First-principles data

- gaseous SiCl(OMe)3⁺, doublet, cation of: chlorotrimethoxysilane: ωB97X-D3(BJ) minimum Hirshfeld spin population on a single methoxide ligand 0.02, highest Hirshfeld spin population on any one OMe ligand 0.82
- gaseous NbO(OMe)3⁻, doublet, anion of: trimethoxooxoniobium: ωB97X-D3(BJ) minimum Hirshfeld spin population on a single methoxide ligand 0.06, highest Hirshfeld spin population on any one OMe ligand 0.07
- gaseous Si(GeH3)(OMe)3⁻, doublet, anion of: (germyl)trimethoxysilane: ωB97X-D3(BJ) (remark: the ion is at best metastable) minimum Hirshfeld spin population on a single methoxide ligand 0.02, highest Hirshfeld spin population on any one OMe ligand 0.13
- gaseous SnH(OMe)3⁺, doublet, cation of: hydridotrimethoxotin: ωB97X-D3(BJ) minimum Hirshfeld spin population on a single methoxide ligand 0.01, highest Hirshfeld spin population on any one OMe ligand 0.98
- gaseous TaO(OMe)3⁻, doublet, anion of: trimethoxooxotantalum: ωB97X-D3(BJ) (remark: the ion is at best metastable) minimum Hirshfeld spin population on a single methoxide ligand 0.05, highest Hirshfeld spin population on any one OMe ligand 0.07
- gaseous Si(OH)2(OMe)2⁺, doublet, cation of: dihydroxydimethoxysilane: ωB97X-D3(BJ) minimum Hirshfeld spin population on a single methoxide ligand 0.15, highest Hirshfeld spin population on any one OMe ligand 0.83
- gaseous Hf(vinyl)(OMe)3⁻, doublet, anion of: trimethoxo(vinyl)hafnium: ωB97X-D3(BJ) (remark: the ion is at best metastable) minimum Hirshfeld spin population on a single methoxide ligand 0.03, highest Hirshfeld spin population on any one OMe ligand 0.09
- gaseous SiH(OMe)2, name: hydridodimethoxosilicon: ωB97X-D3(BJ) minimum Hirshfeld spin population on a single methoxide ligand 0.10, highest Hirshfeld spin population on any one OMe ligand 0.11